1. chalcopyrite copper gallium diselenide (110), 6.0-Å-thick slab: HSE06+D3(BJ) calculated smallest direct gap 1.913 eV [observed: bulk CuGaSe2 (chalcopyrite, I-42d): band gap 1.7 eV]
2. indium nitride (10-10), 12.2-Å-thick slab: DFT (LDA) electron affinity 5.26 eV [observed: InN (P63mc): electron affinity 5.8 eV (approximate)]